Calculated properties

* MgY2 in I4/mmm, +2.25% biaxial strain in the (100) plane: PBEsol volume 28.8 Å³ per atom
* Cd2Hg3Se2TeS2 in Pm, at 3 GPa: PBEsol volume 26.8 Å³ per atom